Simulation summary

ZrTiSi4 (F222), neutral Si-site vacancy (V_Si) (next to 9 Si, 2 Ti and 3 Zr), 36 atoms/cell | DFT (PBE) | average outward breathing displacement of the defect's nearest neighbours: -0.012 Å | largest host-atom relaxation distance: 0.090 Å
SiGe5N8 (Pm), neutral Ge vacancy (site 3 of 5), 28-atom cell | DFT (r2SCAN) | average outward breathing displacement of the defect's nearest neighbours: 0.053 Å | largest host-atom relaxation distance: 0.233 Å
BaSr4 (R-3m), neutral Sr vacancy (next to 3 Ba and 9 Sr), 35-atom cell | DFT (PBEsol) | average outward breathing displacement of the defect's nearest neighbours: -0.024 Å | largest host-atom relaxation distance: 0.052 Å
Pt3PdSi4 (Pm), neutral Pd-site vacancy (V_Pd), 32 atoms/cell | DFT (r2SCAN) | average outward breathing displacement of the defect's nearest neighbours: -0.105 Å | largest host-atom relaxation distance: 0.255 Å
InNa3O2 (Pmmm), neutral Na-site vacancy (V_Na) (12-fold site), 24 atoms/cell | DFT (r2SCAN) | average outward breathing displacement of the defect's nearest neighbours: 0.101 Å | largest host-atom relaxation distance: 0.104 Å
Al3PAs2 (P3m1), neutral P-site vacancy (V_P), 54 atoms/cell | DFT (PBE) | average outward breathing displacement of the defect's nearest neighbours: -0.128 Å | largest host-atom relaxation distance: 0.464 Å
ScAlN2 (P-6m2), neutral N-site vacancy (V_N) (next to 2 Al and 3 Sc), 48 atoms/cell | DFT (LDA) | average outward breathing displacement of the defect's nearest neighbours: -0.021 Å | largest host-atom relaxation distance: 0.167 Å
CoNiCu (P3m1), neutral Co-on-Ni antisite defect (Co_Ni), 27 atoms/cell | DFT (PBEsol) | average outward breathing displacement of the defect's nearest neighbours: -0.005 Å | largest host-atom relaxation distance: 0.011 Å
MnP-type palladium monosilicide (Pnma), neutral Pd-site vacancy (V_Pd), 32 atoms/cell | DFT (PBE) | average outward breathing displacement of the defect's nearest neighbours: -0.090 Å | largest host-atom relaxation distance: 0.197 Å
Ge3Si (R3m), neutral Si-on-Ge antisite defect (Si_Ge) (next to 3 Ge and 1 Si), 28 atoms/cell | DFT (PBEsol) | average outward breathing displacement of the defect's nearest neighbours: -0.040 Å | largest host-atom relaxation distance: 0.041 Å
Mg3Sb2 (trimagnesium diantimonide) (C2/m), neutral Sb-site vacancy (V_Sb), -2% biaxial strain in the (10-10) plane, 30-atom supercell | DFT (PBEsol) | average outward breathing displacement of the defect's nearest neighbours: -0.112 Å | largest host-atom relaxation distance: 0.463 Å
PtCuAsS2 (Cmc21), neutral S-site vacancy (V_S) (next to 1 As, 2 Cu and 1 Pt), 30 atoms/cell | DFT (r2SCAN) | average outward breathing displacement of the defect's nearest neighbours: 0.145 Å | largest host-atom relaxation distance: 0.429 Å